Crystal	Space group	System	Theory	Remark	Result
ScBiCu2Se4	Amm2	-	DFT (r2SCAN)	-	theoretical smallest direct gap 0.634 eV
Bi2OS2	P4/nmm	-	HISS	-	electron effective mass 0.20 electron masses
FeTlCl6	R-3	parallel spins	DFT (r2SCAN)	-	theoretical band gap 0.94 eV
Ni4Hf8As3P	Cm	(001)-plane biaxial strain: +1.5%	hybrid DFT (HSE06)	-	theoretical band gap 0.00 eV
NbTaI6Br2	C2	+1.5% [010] uniaxial strain	DFT-LDA	doubtful	hole mass (harmonic mean over directions) 0.863 m_e
NpS2	P4/nmm	-	AM05	-	theoretical band gap 0.00 eV
AlCo4Mn2Ge	P4/mmm	+3% [001] uniaxial strain	r²SCAN+SOC	-	theoretical band gap 0.00 eV
Pd3Ir2Co	R32	-	DFT (PBEsol)	-	formation energy 0.16 eV per atom
PdAu2	Cmmm	-	DFT (PBEsol)	-	density of states within about 0.4 eV of the Fermi level 0.476 states/eV per atom; energy relative to the I4/mmm order -10.87 meV/atom
TiSb2O6F2	P-3m1	-	evGW0@r²SCAN	-	theoretical band gap 3.94 eV
CoPtNi2Si5	Imm2	+4.5% biaxial strain in the (001) plane	hybrid DFT (HSE06)	-	density of states within about 0.2 eV of the Fermi level 0.273 states/eV per atom
LaScAl2O6	P4/mmm	+2.25% shear strain between [100] and [001]	B3LYP	-	theoretical smallest direct gap 3.998 eV